DFT results

At the LAK on r²SCAN geometries level, a Zn atom (neighbours O at 1.89, 1.91 and 2.01 Å; nearest metal Zn at 2.76 Å; 2.25 Å from the defect) at an O vacancy (charge +1; the missing O was bonded to 1 Ga and 3 Zn; nearest metals Ga at 1.6 Å, Zn at 2.3 Å, Zn at 2.4 Å, Zn at 2.5 Å and Ga at 3.5 Å) in amorphous gallium-zinc oxide (1:2 Ga:Zn) (remark: not checked against measurements; a learned potential made the glass; the isotropic part lacks core polarization; this form is never the stable one in HSE06) shows an isotropic HFCC of ⁶⁷Zn of 80.0 MHz, a principal value of A(⁶⁷Zn) with the smallest magnitude of 70.0 MHz, a ⁶⁷Zn hyperfine principal value (intermediate in magnitude) of 73.0 MHz and a principal value of A(⁶⁷Zn) with the largest magnitude of 97.0 MHz.
At the LAK on r²SCAN geometries level, a Zn atom (neighbours O at 1.87, 1.99, 2.02 and 2.03 Å; nearest metal Zn at 2.95 Å; 4.84 Å from the defect) at an O vacancy holding one H (charge 0; as H on metal; the missing O was bonded to 2 Ga and 1 Zn; nearest metals In at 1.9 Å, Zn at 2.2 Å, Ga at 2.7 Å, In at 3.0 Å and Ga at 3.1 Å) in amorphous In-Ga-Zn oxide (In:Ga:Zn = 1:1:2) (remark: not checked against measurements; a learned potential made the glass; it may ionize in a larger cell; the isotropic part lacks core polarization; this form is never the stable one in HSE06) shows an isotropic HFCC of ⁶⁷Zn of 15.6 MHz, a principal value of A(⁶⁷Zn) with the smallest magnitude of 14.3 MHz, a ⁶⁷Zn hyperfine principal value (intermediate in magnitude) of 14.8 MHz and a principal value of A(⁶⁷Zn) with the largest magnitude of 17.6 MHz.
At the HSE06 on r²SCAN geometries level, a Zn atom (neighbours O at 1.95, 1.97, 2.11 and 2.14 Å; nearest metal Zn at 2.74 Å; 2.6 Å from the defect) at an O vacancy (charge +1; the missing O was bonded to 1 Ga and 2 Zn; nearest metals Zn at 1.8 Å, Zn at 2.6 Å, Ga at 3.5 Å, Zn at 3.6 Å and Zn at 3.6 Å) in amorphous InGaZnO$_{4}$ (a-InGaZnO$_{4}$) (remark: not checked against measurements; a learned potential made the glass; it may ionize in a larger cell; the isotropic part lacks core polarization; this form is never the stable one in HSE06) shows an isotropic HFCC of ⁶⁷Zn of 93.0 MHz, a principal value of A(⁶⁷Zn) with the smallest magnitude of 84.0 MHz, a ⁶⁷Zn hyperfine principal value (intermediate in magnitude) of 91.0 MHz and a principal value of A(⁶⁷Zn) with the largest magnitude of 105 MHz.
According to HSE06 on r²SCAN geometries, a Zn atom (neighbours O at 1.91, 1.91 and 1.92 Å; nearest metal Zn at 3.08 Å; 2.05 Å from the defect) at an O vacancy (charge +1; the missing O was bonded to 2 In, 1 Ga and 1 Zn; nearest metals Zn at 2.1 Å, In at 2.2 Å, In at 2.3 Å, Ga at 2.5 Å and In at 3.3 Å) in amorphous In-Ga-Zn-O (In:Ga:Zn = 1:2:1) (remark: not checked against measurements; a learned potential made the glass; the isotropic part lacks core polarization; this form is never the stable one in HSE06) has an isotropic HFCC of ⁶⁷Zn of 131 MHz, a principal value of A(⁶⁷Zn) with the smallest magnitude of 122 MHz, a ⁶⁷Zn hyperfine principal value (intermediate in magnitude) of 124 MHz and a principal value of A(⁶⁷Zn) with the largest magnitude of 145 MHz.
According to LAK on r²SCAN geometries, a Zn atom (neighbours O at 1.96, 2.04, 2.12 and 2.19 Å; H at 1.70 Å; nearest metal Zn at 2.86 Å; 1.7 Å from the defect) at interstitial H (charge 0; as H on metal; nearest metals Zn at 1.7 Å, Zn at 1.7 Å, Zn at 2.6 Å, Zn at 3.3 Å and Ga at 3.4 Å) in amorphous In-Ga-Zn-O (In:Ga:Zn = 1:3:6) (remark: a learned potential made the glass; the structure isn't a minimum in HSE06; the isotropic part lacks core polarization; this form is never the stable one in HSE06) has an isotropic HFCC of ⁶⁷Zn of 34.6 MHz, a principal value of A(⁶⁷Zn) with the smallest magnitude of 28.2 MHz, a ⁶⁷Zn hyperfine principal value (intermediate in magnitude) of 32.4 MHz and a principal value of A(⁶⁷Zn) with the largest magnitude of 43.2 MHz.
According to LAK on r²SCAN geometries, a Zn atom (neighbours O at 1.96, 1.96, 2.04 and 2.10 Å; H at 1.73 Å; nearest metal Zn at 2.85 Å; 1.73 Å from the defect) at interstitial H (charge 0; as H on metal; nearest metals Zn at 1.7 Å, Zn at 2.1 Å, Zn at 2.8 Å, Zn at 3.0 Å and Zn at 3.1 Å) in amorphous indium-zinc oxide (1:3 In:Zn) (remark: a learned potential made the glass; the structure isn't a minimum in HSE06; the isotropic part lacks core polarization; this form is never the stable one in HSE06) has an isotropic HFCC of ⁶⁷Zn of -41.9 MHz, a principal value of A(⁶⁷Zn) with the smallest magnitude of -16.4 MHz, a ⁶⁷Zn hyperfine principal value (intermediate in magnitude) of -47.7 MHz and a principal value of A(⁶⁷Zn) with the largest magnitude of -61.4 MHz.
At the LAK on r²SCAN geometries level, a Zn atom (neighbours O at 1.98, 2.01 and 2.09 Å; nearest metal Zn at 2.73 Å; 1.57 Å from the defect) with the most spin in its sphere at an O vacancy (charge +1; the missing O was bonded to 1 Ga and 2 Zn; nearest metals Zn at 1.6 Å, Zn at 2.0 Å, Ga at 2.8 Å, Ga at 3.2 Å and Ga at 3.4 Å) in amorphous gallium-zinc oxide (1:1 Ga:Zn) (remark: not checked against measurements; a learned potential made the glass; the isotropic part lacks core polarization; this form is never the stable one in HSE06) shows an isotropic HFCC of ⁶⁷Zn of 630 MHz, a principal value of A(⁶⁷Zn) with the smallest magnitude of 618 MHz, a ⁶⁷Zn hyperfine principal value (intermediate in magnitude) of 618 MHz and a principal value of A(⁶⁷Zn) with the largest magnitude of 654 MHz.
At the r2SCAN level, a Zn atom (neighbours O at 1.92, 1.97, 2.01 and 2.06 Å; nearest metal Zn at 2.76 Å; 4.6 Å from the defect) at an O vacancy (charge +1; the missing O was bonded to 1 Ga and 2 Zn; nearest metals Ga at 1.7 Å, Zn at 1.9 Å, Zn at 2.0 Å, Ga at 3.1 Å and Zn at 3.2 Å) in amorphous Ga-Zn oxide (Ga:Zn = 1:5) (remark: not checked against measurements; a learned potential made the glass; the isotropic part lacks core polarization; this form is never the stable one in HSE06) shows an isotropic HFCC of ⁶⁷Zn of 7.7 MHz, a principal value of A(⁶⁷Zn) with the smallest magnitude of 6.6 MHz, a ⁶⁷Zn hyperfine principal value (intermediate in magnitude) of 7.1 MHz and a principal value of A(⁶⁷Zn) with the largest magnitude of 9.4 MHz.
According to r2SCAN, a Zn atom (neighbours O at 1.89, 1.94 and 1.97 Å; nearest metal Zn at 3.00 Å; 2.28 Å from the defect) at an O vacancy (charge +1; the missing O was bonded to 1 In and 3 Zn; nearest metals Zn at 2.0 Å, In at 2.0 Å, Zn at 2.3 Å, Zn at 2.4 Å and Zn at 3.6 Å) in amorphous indium-zinc oxide (1:5 In:Zn) (remark: not checked against measurements; a learned potential made the glass; the isotropic part lacks core polarization; this form is never the stable one in HSE06) has an isotropic HFCC of ⁶⁷Zn of 23.8 MHz, a principal value of A(⁶⁷Zn) with the smallest magnitude of 20.8 MHz, a ⁶⁷Zn hyperfine principal value (intermediate in magnitude) of 21.7 MHz and a principal value of A(⁶⁷Zn) with the largest magnitude of 28.9 MHz.
At the HSE06 on r²SCAN geometries level, a Zn atom (neighbours O at 1.99, 1.99, 1.99 and 2.01 Å; nearest metal Zn at 2.86 Å; 3.8 Å from the defect) at an O vacancy (charge +1; the missing O was bonded to 2 Ga and 1 Zn; nearest metals Ga at 1.6 Å, Ga at 1.9 Å, Zn at 2.1 Å, Zn at 3.8 Å and Ga at 3.8 Å) in amorphous In-Ga-Zn-O (In:Ga:Zn = 1:3:2) (remark: not checked against measurements; a learned potential made the glass; the isotropic part lacks core polarization; this form is never the stable one in HSE06) shows an isotropic HFCC of ⁶⁷Zn of 16.0 MHz, a principal value of A(⁶⁷Zn) with the smallest magnitude of 14.8 MHz, a ⁶⁷Zn hyperfine principal value (intermediate in magnitude) of 15.1 MHz and a principal value of A(⁶⁷Zn) with the largest magnitude of 18.2 MHz.